{"compound": "GeSi4C4Sn", "space_group": "I-4, No. 82", "method": "hybrid DFT (HSE06)", "ΔEf [eV per atom]": 0.17}